Calculated properties

Sc₂SnN in P6₃/mmc, no. 194, (101̄0) surface, 14.1 Å film by optB88-vdW -> density of states N(E) averaged over approximately E_F ± 0.2 eV 0.577 states/eV per atom